DD-PBE0 on HSE06 geometries gives a C–Si defect pair (C_{O}–Si_{Al}) in sapphire (Al2O3) (charge 0, spin 1/2, about C1 symmetry, nucleus: Al with 5 O at 1.87 to 2.05 Å and 1 C at 2.04 Å, 2.04 Å from the atom with the most spin) (remark: the isotropic part lacks core polarization) an isotropic hyperfine parameter a for ²⁷Al of 66.7 MHz and a ²⁷Al dipolar hyperfine coupling b (A∥ = a_iso + 2b) of 7.41 MHz.
dielectric-dependent range-separated hybrid r2SCAN gives an adatom of Zr on free-standing monolayer ZrNCl (β) (remark: a shallow level, mostly set by the cell's size; depends on the cell's size; the same atoms are lower as another defect; such values missed their lab check) a (+/0) donor level above the valence band of 3.11 eV, a (+/0) donor level below the conduction band of 0.77 eV and a Fermi-level position of the +1/0 charge-state transition, with the vacuum level as zero of -4.86 eV.
binary-encounter-Bethe (BEB) theory on G0W0 levels//ωB97X-D3(BJ) gives gaseous SiH2(SMe2) (name: (dimethyl sulfide)dihydridosilicon) (remark: not checked against measurements) a σ_ion (total, electron impact, 50 eV) of 15.1 Å², a σ_ion (total, electron impact, 70 eV) of 15.2 Å², a σ_ion (total, electron impact, 100 eV) of 14.2 Å², a σ_ion (total, electron impact, 200 eV) of 10.6 Å², a σ_ion (total, electron impact, 500 eV) of 5.95 Å² and a σ_ion (total, electron impact, 1000 eV) of 3.54 Å².
r2SCAN-D4 on a saddle from the learned potential OrbMol-v2 gives the gas-phase ligand exchange Ir(acac)(CO)2 + Zn(C2H5)2 → Ir(C2H5)(CO)2 + Zn(C2H5)(acac) (acac: acetylacetonate) (remark: not checked against measurements; DFT didn't confirm this saddle) a singlet TS electronic energy with respect to the isolated reactants of -20.8 kJ mol⁻¹.
PBEsol on r2SCAN geometries gives Ir_{i} migration in tetragonal Ta (space group #136) (remark: not checked against measurements; activation energies built on it missed their lab check) an activation energy for migration in the [001] direction of 0.87 eV and a migration energy for three-dimensional diffusion of 1.15 eV.
DFT (r2SCAN) predicts that In on Ti's site in tetragonal BaTiO3 (space group P4mm) (remark: the perfect host is probably unstable at 0 K) has a net atomic charge of In from Bader analysis, defect charge state +1 of 1.97 e.
hybrid DFT (HSE06) predicts that Ir replacing Ti in rutile TiO2 (space group #136) (charge +3, spin 1, about D2h symmetry, nucleus: Ti with 6 O at 1.84 to 2.10 Å, 3.08 Å from the atom with the most spin, mean of 2 alike) (remark: hardly checked against measurements for such a metal; the ground state is unsure) has a smallest-magnitude principal value of the ⁴⁷Ti hyperfine tensor of -3.52 MHz, an intermediate-magnitude principal value of the ⁴⁷Ti hyperfine tensor of -4.04 MHz, a ⁴⁷Ti hyperfine matrix eigenvalue with the largest absolute value of -6.92 MHz and a core spin-polarisation contribution to the ⁴⁷Ti Fermi contact term of -0.15 MHz.
PBEsol on rescaled r2SCAN geometries gives P_{i} migration in cubic Al (space group #225) (remark: not checked against measurements; the barrier differs much at the rougher settings that chose the path) a classical energy barrier to three-dimensional migration (no ZPE) of 0.16 eV and a 3D diffusion barrier with r2SCAN zero-point correction of 0.15 eV.
r2SCAN+rVV10 predicts that one F atom on free-standing pristine monolayer 1H-MoS2 (remark: r2SCAN+rVV10 missed the one such barrier measured; bonds of the sheet break open) has an ETS for permeation (relative to the free atom) of 1.75 eV and a transition-state energy for crossing the sheet vs. ½ F2 of 2.59 eV.
DFT (r2SCAN) predicts that bcc Mo Σ5 (310)[001] symmetrical tilt grain boundary with Br impurity (Mo substitutional site, 2.1 Å off the boundary plane, 1 solute/0.78 nm²) (remark: this method missed its lab check) has an impurity segregation energy with respect to the substitutional position in bulk Mo (negative = attractive) of -1.00 eV.
hybrid DFT (HSE06) gives a N–vacancy defect pair (N_{O}–V_{Mg}) in cubic MgO (magnesium oxide) (space group #225) (charge -1, spin 1, about C2v symmetry, nucleus: Mg with 5 O at 2.03 to 2.15 Å and 1 N at 2.19 Å, 2.19 Å from the atom with the most spin, mean of 4 alike) (remark: the isotropic part lacks core polarization) a ²⁵Mg HFC principal component Aii (smallest in magnitude) of 0.36 MHz, a ²⁵Mg principal hyperfine coupling constant of intermediate magnitude of 2.02 MHz and a principal value of A(²⁵Mg) with the greatest magnitude of 2.04 MHz.
HSE06 + transition-state theory with r2SCAN prefactors predicts that a-Ga-Zn-O (Ga:Zn = 1:2) containing an Cl_i defect (mean across sites) (remark: a learned potential made the glass; not checked against measurements; a lower hop is often missed; one hop doesn't show how mobile it is) has a decimal logarithm of the per-second rate for Cl hopping to another site over the lowest barrier, charge -1, at 100 °C of 0.9, a decimal logarithm of the per-second rate for Cl hopping to another site over the lowest barrier, charge -1, at 250 °C of 4.3 and a decimal logarithm of the per-second rate for Cl hopping to another site over the lowest barrier, charge -1, at 400 °C of 6.1.
r2SCAN+rVV10//rev-vdW-DF2 predicts that the reaction Ir(hfac)(CO)2* + O* → Ir(CF3C(O)CC(CF3)O)(CO)2* + OH* on Ir(111) precovered with 5.0 O per nm² (1.61 nm² cell, hfac: hexafluoroacetylacetonate) (remark: the same calculation in rev-vdW-DF2 missed its lab check on clean surfaces' barriers; the clean surface's cell may differ in width) has a ΔETS relative to the clean surface (gas-phase reference for both) of 1.02 eV.
HSE06 on r2SCAN geometries predicts that an O atom (bonded to 1 In, 1 Ga and 1 Zn; 2.86 Å from the defect) at an O vacancy holding one H (charge -1; as H on metal; the missing O was bonded to 1 In, 1 Ga and 2 Zn; nearest metals In at 2.0 Å, Zn at 2.0 Å, Zn at 2.1 Å, Ga at 2.2 Å and Zn at 3.4 Å) in amorphous In-Ga-Zn-O (In:Ga:Zn = 1:1:2) (remark: such values missed their lab check; a learned potential made the glass; metals trap two of the electrons, and in HSE06 such forms are almost never as stable as charge +1) has a ¹⁷O quadrupolar coupling constant C_Q of 5.42 MHz.
r2SCAN on r2SCAN+rVV10 geometries gives reacted WCl5 (split into Cl4W (on Ni and Si) and Cl (on Si)) on pristine (010) facet of Pnma NiSi (smallest lattice constant b) (surface coverage 0.89 nm⁻²) (remark: the thin slab distorts; the surface is metastable, as it has a lower form; other products may be lower) an adsorbate-modified work function of 5.17 eV.
RPBE gives an interstitial O atom in orthorhombic PtSi (platinum silicide) (space group #62) (remark: not checked against measurements; a lower pair with a displaced host atom isn't counted; the crystal distorts easily, so it may depend on the cell; may depend on the cell's size) a relative formation energy of O (most stable site = 0) under extreme Pt-rich conditions, at which a native defect forms at no energy cost of 1.46 eV, a relative formation energy of O (most stable site = 0) under extreme Si-rich conditions, at which a native defect forms at no energy cost of 2.04 eV and a formation energy relative to the most stable O site, at the midpoint of the chemical potential range of 1.75 eV.
PBE0-D3(BJ)/SMD//B3LYP-D4 gives aqueous-phase scission of the titanium–oxygen bond in Ti(OH)F2-OTi(OH)3 (a molecular model for TiO2) by H2O2 (whose oxygen–oxygen bond stays intact) (3 additional explicit H₂O, etchant at 1 mol L⁻¹, path starting with binding of the new group at the metal center) (remark: this method missed its lab check; includes the metal's uptake of water; the metal may hold too few waters; forms with a further bridge, which can be much lower, were left out) a Gibbs free energy of the reactant complex relative to the separated reactants at 25 °C of -8.7 kJ mol⁻¹, a G_rel of the 1st TS (forming Ti–O bond, 25 °C, zero at separated reactants) of 12.8 kJ mol⁻¹, a free energy of intermediate 1 (bond not yet cleaved, new ligand other than water bound to the metal) at 25 °C with respect to the separated reactants of 2.3 kJ mol⁻¹, a Gibbs free energy change from the isolated reactants to the second transition state (hydrogen transfer) at 25 °C of -2.1 kJ mol⁻¹, a relative Gibbs energy ΔG of INT2 (bond uncleaved, incoming non-water group bound to the metal, 25 °C, separated reactants as zero) of -19.7 kJ mol⁻¹ and a Gibbs free energy of TS3 (2 H transfers) relative to the separated reactants at 25 °C of -19.0 kJ mol⁻¹.
HSE06-D3(BJ)//r2SCAN+rVV10 gives the reaction O-H* + Ti(NMe2)4 → O-Ti(NMe2)3* + HNMe2 (first ligand exchange) on hydroxylated (0001) slab of hexagonal La2O3 bearing 10.0 OH per square nanometer of surface (lateral cell area of 1.20 nm²) (remark: not checked against measurements) an adsorption energy before reaction (negative if bound) of -1.54 eV, a reaction energy with both reactants and products at infinite separation of -1.92 eV, a reaction energy for the lowest-energy site found, between separated reactants and separated products of -2.17 eV, an energy of the adsorbed products relative to the separated reactants, before desorption of -2.09 eV and a desorption energy of the gas-phase product of 0.18 eV.
r2SCAN ΔSCF on r2SCAN+rVV10 geometries predicts that a C atom (in CHO2; bonded to H and 2 O) of reacted HCOOH (split into CHO2 (on Y) and H (on O)) on surface-hydroxylated bixbyite-structured Y2O3(111) bearing 3.1 bridge-bonded OH per nm² (surface coverage 0.52 nm⁻²) (remark: not checked against measurements; other products may be lower; less sure, as electrons probably drifted into a level that the hole pulls down) has a C 1s XPS chemical shift with respect to C bound to H and 2 O in gas-phase HCOOH of -3.09 eV and a final-state component of the C 1s core-level shift (CLS) vs. C bonded to H and 2 O in gas-phase HCOOH of -2.18 eV.
rev-vdW-DF2 predicts that substitutional Te on the Se site of freestanding single-layer Janus MoSSe (2H phase) (remark: not checked against measurements) has a formation energy of the neutral defect relative to solid Te and solid Se of 0.80 eV.
optB88-vdW//rev-vdW-DF2 gives CH2CH2OH adsorbed on a (111) rhodium surface already carrying 1.9 acetylacetonate groups per square nanometer (1.57 nm² cell, acac: acetylacetonate) (remark: the same calculation in rev-vdW-DF2 missed its lab check on clean surfaces) a ΔEf (vs. CH4(g), H2O(g), H2(g)) of 1.07 eV.
r2SCAN-D4//ωB97X-D3(BJ) gives the gas-phase formation of Si(NH2)4 and CH4 from Si(CH3)(NH2)3 and NH3 by protonolysis a ΔH_rxn at 298 K of -74.4 kJ mol⁻¹.
DD-PBE0 on HSE06 geometries predicts that a B–Mg defect pair (B_{Si}–Mg_{Si}) in 4H-SiC (space group #186) (4H polytype, charge 0, spin 3/2, on the quasi-cubic site of Si and the quasi-cubic site of Si, about C1 symmetry, nucleus: Si with 4 C at 1.88 to 1.90 Å, 1.88 Å from the atom with the most spin) (remark: the ground state is unsure; the isotropic part lacks core polarization) has a ²⁹Si a_iso of 10.8 MHz and an anisotropic part b of the silicon-29 hyperfine interaction (where A∥ = a + 2b) of -0.43 MHz.
DFT (r2SCAN) gives Sc replacing vanadium in hexagonal V2AlC (vanadium aluminum carbide) (space group #194) (remark: not checked against measurements) a Sc impurity formation energy, referenced to bulk Sc and bulk V of 0.49 eV.